Ge2SSe, neutral Ge vacancy (next to 2 S and 1 Se) in a sheet, 32-atom cell / PBEsol / distance between the outermost atomic planes 2.830 Å / average nearest-neighbor outward relaxation at the defect site 0.250 Å / maximum host-atom displacement 0.298 Å
C54 titanium disilicide(001), 12.7-Å-thick slab / r2SCAN / vacuum work function 3.6 eV; vs lab value: TiSi2 (Fddd): work function 3.95 eV
R8 germanium(11-20) (#148), slab thickness 7.5 Å, H-passivated / PBE / conduction band minimum below the vacuum level 3.7 eV
KMgScN2 (#115) / r²SCANh / theoretical largest spacing between adjacent energy levels near the Fermi level 2.452 eV / theoretical highest occupied to lowest unoccupied eigenvalue gap 2.452 eV